## free-standing (110)-cut membrane of rutile-structured GeO2 (P42/mnm) comprising 6 cationic layers, 2 Sc_Ge and 1 V_O in a bare 2×1 cell of 36 Å², dopants in the first subsurface cation layer
LDA on r²SCAN+rVV10 geometries results
remark: the same calculation in r2SCAN+rVV10 missed its lab check
E_seg relative to the middle of the film (negative means favorable): -0.305 eV per Sc